With r2SCAN+rVV10, we obtain for the InTa2Se4(010) surface in Imm2, No. 44 a work function of 4.1 eV.